Computed values

rev-vdW-DF2 predicts that an ordered monolayer of the thiol C18H38S (R-SH → RS* + H*, R = octadecyl, H* on a surface anion) on clean (0001) facet of α-phase Al2O3 (coverage 2.56 molecules nm⁻², 1 per surface cell) (remark: not checked against measurements) has an average reaction energy per adsorbate (uncoated surface and gas as reference, negative = favourable) of -2.84 eV and an areal reaction energy ΔE/A (uncoated surface and gas as reference, ΔE < 0 favorable) of -7.3 eV/nm².
r²SCAN+rVV10//rev-vdW-DF2 predicts that the Si2Cl6* → 2 SiCl3* reaction on the silicon-terminated (111) surface of the C54 polymorph of TiSi2 carrying 8.8 CH3 nm⁻² (A = 1.36 nm²) (remark: the same calculation in rev-vdW-DF2 missed its lab check on clean surfaces' barriers; the surface itself rearranges; the layer rearranges into a higher form than its reference, and a lower one may exist; may include a further rebuilding of the surface; only an estimate, as no saddle converged; the clean surface's value is doubtful) has a transition-state destabilization relative to the clean surface, both energies referenced to the gas (positive = less stable) of 3.55 eV.
r²SCAN predicts that an O atom (bonded to 3 In and 1 Ga; 3.26 Å from the defect) at an O vacancy (charge 0; the missing O was bonded to 4 In; nearest metals In at 1.8 Å, In at 2.0 Å, In at 2.4 Å, In at 2.6 Å and In at 3.3 Å) in a-InGaO (In:Ga = 3:1) (remark: not checked against measurements; a learned potential made the glass; it may ionize in a larger cell; with the core hole its sign may differ) has an initial-state chemical shift of the O 1s binding energy from its mean in the defect-free film of 0.94 eV and an initial-state chemical shift of the O 1s XPS binding energy from the same atom's defect-free value of 0.09 eV.
r²SCAN+rVV10 gives a H monomer on Au(111) (remark: this method missed its lab check on barriers) an E_d (hopping, easiest direction) of 0.041 eV.
rev-vdW-DF2 predicts that adsorbed CHCHCCH(O)CH2CH2CC on Ir(100) (remark: this method missed its lab check) has a formation energy relative to CH4(g), H2O(g) and H2(g) of 6.05 eV.
r²SCAN ΔSCF on HSE06 geometries gives a Si atom (bonded to 2 O at 1.62 to 1.63 Å and 2 Ge at 2.36 Å; bonded to the added O; 0.4 Å into the Si0.75Ge0.25 from the Si0.75Ge0.25/SiO2 interface at the channel's lower face) at a Si dangling bond (backed by two Ge and one O) with added OH (charge 0; 0.4 Å into the amorphous SiO2 from the Si0.75Ge0.25/SiO2 interface at the channel's lower face) in a stack of HfO2/SiO2 on strained Si0.75Ge0.25(001) with the in-plane lattice constant of Si (remark: atoms' shifts narrowly missed their lab check; one small model of the interface; the alloy is an ordered stand-in; the frozen core made Si's shifts 12% too large in test molecules) a Si 2p CLS vs. the mean BE in the defect-free Si0.75Ge0.25 interior of 1.61 eV.
r²SCAN+rVV10 gives the reaction La-O + CH3OH → La-OCH3 + H-O of one molecule with one La-O bond in LaAlO3 in non-crystalline form (averaged over 3 representative bonds) (remark: barely checked against measurements; a learned potential made the glass; probably about 0.2 eV too low, to judge by coupled cluster on molecules; the search is unsure in glasses with a metal; many such bonds gave no path; at some sites the attacked bond doesn't fully break; a higher saddle may lie on the way; at some sites it includes a lasting rearrangement of the glass) a transition-state energy relative to the gas-phase molecule and pristine glass of 2.23 eV.
PBE0-D3(BJ)//ωB97X-D3(BJ) predicts that the reactant adduct in the vapor-phase ligand-exchange step W(CH3)F5 + Al(CH3)3 → W(CH3)2F4 + Al(CH3)2F (multiplicity = 1) (remark: not checked against measurements) has an enthalpy minus the summed enthalpies of the isolated reactants, all at 298 K of -27.1 kJ/mol.
rev-vdW-DF2 gives the saddle point for B migration into the Rh(110) surface (1.6 B/nm², most stable subsurface site at depth ≤ 2.15 Å ↔ most stable site at depth 2.15–4.3 Å) a lower of the two B vibrational frequencies perpendicular to the path (host atoms fixed) of 437 cm-1 and a ν_⊥(B) (higher of two modes perpendicular to the path, fixed host) of 860 cm-1.
r²SCAN-D4/SMD//B3LYP-D4 predicts that the Hf-O bond-breaking reaction in aqueous etching of Hf silicate by the F⁻ ion (cluster model HfF3-OSi(OH)3) (with 3 extra explicit water molecules and 1 M etchant, route where the new group first attaches to the metal) (remark: this method missed its lab check; the metal has fewer neighbors than in many solids, so may react far more easily than its film; the metal may hold too few waters; ωB97M-V's barriers on metals are below measured ones; forms with a further bridge, which can be much lower, were left out) has an effective activation Gibbs energy at 25 °C (maximum rise above the lowest preceding minimum, reactants included) of 50.4 kJ/mol and a decadic logarithm of the Eyring–Polanyi rate per bond in s⁻¹ at 25 °C with etchant at 1 mol dm⁻³ of 4.0.
PBEsol gives the band of the O-H stretch of hydrogen-bonded OH bonded to Ga and In (the lower in wavenumber of 2 such; one mode per cell) at the reacting site after the step O-H* + O-WF5* → (O)2WF4* + HF (earlier: WF6 binds at O-H and loses F as HF) on amorphous InGaZnO4 with 6.9 OH/nm² (simulation cell of 1.2 nm²) (remark: not checked against measurements; one small patch, and a learned potential made the glass; the product may have lower forms; rough, from few k-points) an integrated IR absorption intensity per cell, summed over both in-plane polarisations of 2900 km/mol.
r²SCAN gives an O atom (bonded to 3 In and 1 Ga; 3.51 Å from the defect) at an O vacancy with one H 3.3 Å away (charge -1; as H on metal; the missing O was bonded to 2 In and 2 Zn; the metals nearest to the vacant site are In at 1.6 Å, Zn at 1.8 Å, Zn at 2.0 Å, Zn at 2.3 Å and Zn at 3.6 Å) in amorphous In-Ga-Zn oxide (In:Ga:Zn = 5:1:6) (remark: such values missed their lab check; a learned potential made the glass; it may ionize in a larger cell; metals trap two of the electrons, and in HSE06 such forms are almost never as stable as charge +1) a nuclear quadrupole coupling constant C_Q of ¹⁷O of 2.15 MHz and a quadrupole asymmetry parameter η of 0.74.